DFT results

monoclinic In<sub>2</sub>Ga<sub>3</sub>P<sub>5</sub> in No. 8, on the lattice of In2Ga3As5 by HSE06 => mean nearest-neighbour distance 2.490 Å, ⟨d<sub>NN</sub>⟩ (P site, 4-fold coordination) 2.533 Å